Si dangling bond with two C back-bonds and one N back-bond near the nitridated SiO2/4H-SiC(11-20) interface, 0.6 Å into the 4H-SiC from interface 1, total charge 0, reaction: Si• + HCl → Si-Cl + H
functional: DFT-HSE06
remark: one path at one site in one model; the start is hardly a minimum; the reactants have a lower arrangement; not checked against measurements
energy of the initial state relative to the neutral dangling bond alone and HCl in the gas: 1.03 eV